DFT results

crystal; case; theory; remark; result
bare Si(100), with buckled dimers (p(2×2)); reaction SiCl4 → SiCl3* + Cl* (dissociative adsorption), 1.18 nm² cell; HSE06-D3(BJ)//r²SCAN+rVV10; r2SCAN+rVV10 missed its lab check on barriers; "activation energy from the adsorbed state 0.23 eV; ΔETS (vs. separated reactants) -0.40 eV; activation energy of the backward reaction 2.07 eV; overall energy barrier (largest rise from any state to a subsequent one) 0.23 eV"
amorphous SiO₂ surface bearing 4.1 OH groups per nm²; reaction O-H* + SnCl4 → O-SnCl3* + HCl, 1.45 nm² cell; rev-vdW-DF2//r²SCAN+rVV10; "r2SCAN+rVV10 missed its lab check on barriers; a lower path may exist; one patch of a glass that a learned potential made; the slab has a lower form"; "activation barrier from the adsorbed state 0.76 eV; saddle-point energy relative to the isolated reactants 0.15 eV"
amorphous HfO2 with 6.7 OH per nm²; "reaction C5H13O3Si* + H* → C5H14O3Si at a full inhibitor layer of trimethoxy(propyl)silane (bound by Si(nPr)(OMe)3 + H* → SiC5H13O2* + CH4O; 2.5 per nm²), 1.19 nm² cell"; HSE06-D3(BJ)//r²SCAN+rVV10; "r2SCAN+rVV10 missed its lab check on layers' densities and losses; a higher saddle may lie on the way; one patch of a glass that a learned potential made"; activation barrier 1.13 eV
amorphous Si3N4 with 4.3 NH2 and 4.3 NH per nm²; reaction NH2* + aniline → NHPh* + NH3 (surface group's replacement), 1.16 nm² cell; rev-vdW-DF2//r²SCAN+rVV10; "not checked against measurements; a lower path may exist; its edge-sharing tetrahedra may be unusually reactive; one patch of a glass that a learned potential made"; "activation energy from the adsorbed state 1.73 eV; ΔETS (vs. separated reactants) 0.89 eV; reverse activation barrier Ea,r with respect to the adsorbed products 1.65 eV; overall ΔE‡ including the desorption step (greatest rise from any state to any that follows it) 1.73 eV"
Cl-covered Si(001)-2×1, with one Ge atom just under the site; reaction H(g) + Cl* → HCl(g) (abstraction by a radical) at a surface Si atom, 2.36 nm² cell; r²SCAN+rVV10; this method missed its lab check on barriers; "activation energy from the adsorbed state 0.24 eV; energy of the transition state above the separated reactants 0.19 eV; Eb,rev referenced to the adsorbed products 0.73 eV; Ea,overall incl. desorption (largest energy increase from any state to a later one) 0.24 eV"